{"formula": "tetragonal Al2HfSi", "sg": "#139", "case": "(001) facet", "xc": "r2SCAN meta-GGA", "surface formation energy [J/m2]": 1.45}
{"formula": "cubic Ba4GeP4", "sg": "#218", "case": "(110) facet", "xc": "r²SCAN+rVV10", "surface formation energy [J/m2]": 0.95}
{"formula": "orthorhombic CuO4Se", "sg": "#62", "case": "(021) facet", "xc": "r²SCAN+U+rVV10", "surface formation energy [J/m2]": 0.66}
{"formula": "monoclinic CoFeSi2", "sg": "#4", "case": "(101) facet", "xc": "r2SCAN meta-GGA", "surface formation energy [J/m2]": 2.19}